Calculated properties

With r²SCAN+D3(BJ), we obtain for a 2D sheet of ScInS3 (P2_1/m) (2 layers) a conduction-band effective mass of 0.71 m_e.
Calculations on an oxygen substitutional on carbon (OC) (next to 2 Hf and 4 Zr) in HfZr6C2N5 (Imm2) (1 in 4) with DFT (r2SCAN) yield a density of states N(E) averaged over approximately E_F ± 0.4 eV of 0.279 states/eV per atom.
With hybrid DFT (HSE06), we obtain for a selenium substitutional on phosphorus (SeP) in YPt3P (Pm) (1 in 6) a density of states N(E) averaged over approximately E_F ± 0.4 eV of 0.379 states/eV per atom.
With optB88-vdW, we obtain for the Hf2Au3Cu (110) surface (P4mm) (7.4 Å film) a density of states N(E) averaged over approximately E_F ± 0.2 eV of 0.519 states/eV per atom.
Calculations on Sr3Al2Sn2 (Immm) with r²SCAN+SOC yield a density of states N(E) averaged over approximately E_F ± 0.2 eV of 0.272 states/eV per atom.
Calculations on a neutral indium-site vacancy (VIn) (site 2 of 2) in ordered In0.75Ga0.25Sb (I-42m) (40-atom cell, from the pure elements) with r²SCAN+D3(BJ)-ATM (remark: doubtful) yield a ΔE_f of 2.6 eV.
Calculations on the (11-20) surface of CdGaSbTe (R3m) (6.6 Å film) with DFT (PBEsol) yield a surface energy per unit area of 0.4 J m⁻².
With MS-PBEl, we obtain for a neutral palladium-site vacancy (VPd) in Pd2ZnIn (Fm-3m) (32-atom cell, from the pure elements) (remark: doubtful: it includes the strain energy of another functional's geometry) a ΔE_f of 0.9 eV.
With DFT (r2SCAN), we obtain for Hf3Zr3ZnBi2 (P31m) a density of states N(E) averaged over approximately E_F ± 0.4 eV of 0.542 states/eV per atom.
With hybrid DFT (HSE06), we obtain for the zinc metagermanate ilmenite (10-11) surface (12.4 Å film) a conduction band minimum below the vacuum level of 4.6 eV.
With rVV10, we obtain for 1T-hafnium ditelluride a volume of 31 Å³/atom.
With WC, we obtain for a neutral Al vacancy (6-fold site) in Ba4SrGaAl5 (P-6m2) (33-atom cell, from the pure elements) (remark: doubtful: it includes the strain energy of another functional's geometry) a ΔE_f of 1.6 eV.
Calculations on VIr3 (P6_3/mmc) with DFT (PBEsol) yield a density of states N(E) averaged over approximately E_F ± 0.4 eV of 0.487 states/eV per atom, a polycrystalline shear modulus in the Voigt-Reuss-Hill approximation of 211.2 GPa, an aggregate Young's modulus Y (VRH) of 528.9 GPa, a c11 of 664.8 GPa, a c12 of 204.5 GPa and a c13 of 189.3 GPa.
Calculations on Sn substituting for As (site 3 of 4) in InAl2As2Sb (P3m1) (1 in 12) with DFT (r2SCAN) yield a calculated largest energy gap near the Fermi level of 0.287 eV and a calculated HOMO-LUMO gap of 0.000 eV.
With DFT (r2SCAN), we obtain for Mn2Rh6B (Fm-3m) a formation energy of -0.3 eV per atom.
With rev-vdW-DF2, we obtain for the La2PdAl2 (001) surface (C2/m) (9.2 Å film) a density of states N(E) averaged over approximately E_F ± 0.2 eV of 1.008 states/eV per atom.